Computed values

formula	space group	system	theory	remark	result
the gas-phase dissociative ionization e⁻ + tBuF → CH3CF(CH2)CH3⁺ (rearranged) + H + 2 e⁻	-	parent molecule: tert-butyl fluoride	PBE0-D3(BJ)//ωB97X-D3(BJ)	-	minimum energy thermochemically required for the reaction at 0 K 11.10 eV
gas-phase dissociative electron attachment e⁻ + CoCp(C2H4) → CoCp⁻ + C2H4	-	-	B2GP-PLYP-D3(BJ)//ωB97X-D3(BJ)	not checked against measurements; spin-contaminated; a structure keeps a stray imaginary mode	minimum energy thermochemically required for the reaction at 0 K 0.56 eV
gas-phase reaction Hf(CH3)2Cp2 + cyclo[OSiH2OSiH2] → Hf(OSiH2OSiH2CH3)(CH3)Cp2	-	second reactant: a molecular model of a siloxane ring of two Si; surface modeled: silica	transition-state theory with Eckart tunneling on ωB97M-V//ωB97X-D3(BJ)	not checked against measurements; overstated, as the saddle lies below the reactants	log10 of the high-pressure-limit rate constant (cm³ molecule⁻¹ s⁻¹) at 100 °C -17.3; log10 of the high-pressure-limit rate constant (cm³ molecule⁻¹ s⁻¹) at 200 °C -17.1; log10 of the high-pressure-limit rate constant (cm³ molecule⁻¹ s⁻¹) at 300 °C -17.0; log10 of the high-pressure-limit rate constant (cm³ molecule⁻¹ s⁻¹) at 400 °C -16.9
BN	F-43m	Na on B's site, charge +1, 3 unpaired electrons, no free-carrier scattering	r2SCAN + T-matrix and Boltzmann transport	this method missed its lab check on dopants that give free carriers; the defect's scattering is probably a little low; leaves out scattering by the defect's spin or reorientation	300 K lattice thermal conductivity at a defect density of 1E17 cm-3 811 W m⁻¹ K⁻¹; phonon thermal conductivity at 300 K and a defect density of 1 × 10¹⁸ cm⁻³ 784 W m⁻¹ K⁻¹; lattice thermal conductivity κl (300 K, 1e19 defects/cm³) 653 W m⁻¹ K⁻¹; 300 K lattice thermal conductivity at a defect density of 1E20 cm-3 335 W m⁻¹ K⁻¹; lattice thermal conductivity κL (300 K, 1e21 defects/cm³) 98.5 W m⁻¹ K⁻¹